Rh5Zn, (101)-oriented slab, approximately 10 Å thick, {331} in cubic notation, with platinum replacing the outermost rhodium by DFT (r2SCAN) → theoretical band gap 0.00 eV
La2Ir4CuP3 (P-4m2), Ca on the La site, on 1 of 6 sublattice sites by r²SCAN+D3(BJ)-ATM (remark: doubtful: it includes the strain energy of another functional's geometry) → substitution energy E_sub 0.78 eV
Ca2Ni3AgSb4 (P-4m2), Au on the Ag site, on 1 of 4 sublattice sites by DFT-PBEsol → D(E) averaged from about 0.4 eV below to about 0.4 eV above EF 0.461 states/eV per atom
Ti7GaN2 (Fm-3m), H on the N site, on 1 of 8 sublattice sites by SevenNet-0 (machine-learned potential) → substitution energy E_sub 2.78 eV
ScTi2Zn6 (P6/mmm) by DFT-PBEsol → theoretical band gap 0.00 eV
Ba2CaMgN8 (C2) by PET-OMat-S (machine-learned potential) → formation enthalpy -0.37 eV/atom
Al6TeSe5, sheet by DFT (r2SCAN) → ⟨dNN⟩ 2.468 Å, thickness d from the bottommost to the topmost atom 5.383 Å, lattice parameter a 3.829 Å, cell length b 22.47 Å, mean separation ⟨d⟩ between tellurium and its 3 closest neighbors 2.665 Å, mean separation ⟨d⟩ between selenium and its 3 closest neighbors 2.462 Å
ordered In0.75Al0.25P0.75As0.25 (Cm), neutral vacancy on the As sublattice (site 2 of 2), pure-element reservoirs, 32-atom supercell by DFT (LDA) (remark: doubtful: it includes the strain energy of another functional's geometry) → energy of formation 3.15 eV